First-principles data

With r²SCAN+rVV10, we obtain for NaOH·2H2O (space group P-1, no. 2) a mean atomic volume of 8.3 Å³/atom.
Calculations on TaSiAs (space group P4/nmm, no. 129) with r²SCAN+rVV10 yield a calculated bandgap energy of 0.00 eV.